crystal & symmetry & case & method & remark & result \\
\hline
wadeite-type Rb$_2$TiSi$_3$O$_9$ & - & - & DD-RSH-CAM with spin-orbit coupling & - & calculated DD-RSH-CAM E$_g$(min. direct) − E$_g$(fundamental) 0.00 eV \\
monoclinic Sr$_3$TeS$_2$ & #12 & (40-1) surface & r2SCAN+rVV10 & - & surface energy σ 0.7 J m-2 \\
rhombohedral Ti$_3$Au$_2$C$_2$ & #166 & (0001) surface & r²SCAN & on the second side of (0001), O next to Au, H to Au and Ti & r2SCAN final-state (FS) energy of H$_2$O split into neighbouring adsorbates 1.02 eV \\
orthorhombic Cu$_2$TaNiTe$_4$ & #42 & - & r2SCAN+rVV10 & - & calculated band gap 0.0 eV \\
monoclinic CsAlSe$_2$ & #15 & (010) surface & r²SCAN & - & surface energy σ 0.1 J m-2 \\
Zr2Co2Ga3Al7 & Pma2 & (102) surface, no spin & r²SCAN & - & surface energy σ 1.5 J m-2 \\
ThCu4Ag & F-43m & (311) surface & r²SCAN & on the Cu3Ag side of (311), next to Cu and Th & r2SCAN final-state (FS) energy of CH$_4$ split into neighbouring adsorbates -0.66 eV \\
tetragonal Pb$_{26}$BeS$_{27}$ & #139 & - & HSE & - & calculated band gap 0.9 eV \\